{"formula": "rhombohedral Ge4HfN8Si", "sg": "No. 160", "case": "neutral germanium vacancy defect (v(Ge)) (4-fold site), supercell size: 28 atoms, reference: pure elements", "xc": "AM05", "remark": "doubtful: it includes the strain energy of another functional's geometry", "formation energy [eV]": 8.3}
{"formula": "tetragonal BaCaMn2O5", "sg": "No. 123", "case": "neutral calcium antisite on the manganese site (Ca(Mn)), supercell size: 36 atoms, reference: pure elements", "xc": "HSE06", "remark": "not the ground state; doubtful: it includes the strain energy of another functional's geometry", "formation energy [eV]": -0.4}
{"formula": "orthorhombic Ge6Ti2V", "sg": "No. 21", "case": "neutral titanium vacancy defect (Va(Ti)), supercell size: 36 atoms, reference: pure elements", "xc": "PBEsol", "formation energy [eV]": 3.2}
{"formula": "hexagonal AsFr3", "sg": "No. 194", "case": "neutral arsenic vacancy defect (v(As)), 24-atom host supercell, As-rich regime", "xc": "HSE06", "remark": "doubtful: it includes the strain energy of another functional's geometry", "formation energy [eV]": 1.8}
{"formula": "CsRbAg2HfSe4", "sg": "P2", "case": "neutral Hf vacancy, 36-atom cell, from the pure elements", "xc": "r²SCAN+D3(BJ)", "remark": "doubtful: it includes the strain energy of another functional's geometry", "formation energy [eV]": 7.1}
{"formula": "orthorhombic Al3Cu2NiSc2Zr", "sg": "No. 38", "case": "neutral carbon at an interstitial site (C(i)), supercell size: 36 atoms, reference: pure elements", "xc": "PBEsol", "formation energy [eV]": 0.2}
{"formula": "triclinic Al3Au8La3", "sg": "No. 2", "case": "neutral gold vacancy defect (v(Au)) (site 3 of 4), supercell size: 28 atoms, reference: pure elements", "xc": "WC", "remark": "doubtful: it includes the strain energy of another functional's geometry", "formation energy [eV]": 1.9}
{"formula": "cubic NNi2W3", "sg": "No. 213", "case": "neutral nickel vacancy defect (v(Ni)), supercell size: 24 atoms, reference: pure elements", "xc": "HSE06", "remark": "doubtful: it includes the strain energy of another functional's geometry", "formation energy [eV]": 2.7}
{"formula": "rhombohedral As6BaSr8", "sg": "No. 148", "case": "neutral barium antisite on the strontium site (Ba(Sr)) (12-fold site), supercell size: 30 atoms, reference: pure elements", "xc": "SevenNet-0+D3(BJ) (machine-learned potential)", "remark": "doubtful: it relaxed to a cell whose proportions differ from the given one's by over 8%", "formation energy [eV]": 0.0}
{"formula": "Ga2B5P6Sb", "sg": "R3m", "case": "neutral Sb-on-Ga antisite (3-fold site), 42-atom cell, from the pure elements", "xc": "PET-MAD-S 1.6+D3(BJ) (machine-learned potential)", "formation energy [eV]": 2.8}
{"formula": "triclinic AgAl8CuRh2", "sg": "No. 2", "case": "neutral copper antisite on the aluminum site (Cu(Al)) (site 2 of 4), supercell size: 24 atoms, reference: pure elements", "xc": "MACE-MPA-0 (machine-learned potential)", "formation energy [eV]": -0.4}
{"formula": "monoclinic CrHO2", "sg": "No. 9", "case": "neutral chromium vacancy defect (v(Cr)), supercell size: 32 atoms, reference: pure elements", "xc": "PBEsol", "formation energy [eV]": 3.7}
{"formula": "Ti6N", "sg": "P-31m", "case": "neutral Ti interstitial, 28-atom cell, N-rich", "xc": "SG4", "remark": "doubtful: it includes the strain energy of another functional's geometry", "formation energy [eV]": 3.1}
{"formula": "rhombohedral Ca2Pt3Zn", "sg": "No. 166", "case": "neutral oxygen at an interstitial site (O(i)), supercell size: 24 atoms, reference: pure elements", "xc": "MACE-MPA-0 (machine-learned potential)", "formation energy [eV]": -1.5}
{"formula": "tetragonal Pd5TaZn4", "sg": "No. 123", "case": "neutral zinc vacancy defect (v(Zn)) (site 1 of 2), supercell size: 40 atoms, reference: pure elements", "xc": "HSE06", "remark": "doubtful: it includes the strain energy of another functional's geometry", "formation energy [eV]": 1.6}
{"formula": "cubic OSc6Sn2", "sg": "No. 225", "case": "neutral scandium vacancy defect (v(Sc)), supercell size: 36 atoms, reference: pure elements", "xc": "r²SCAN+SOC", "remark": "doubtful: it includes the strain energy of another functional's geometry", "formation energy [eV]": 0.7}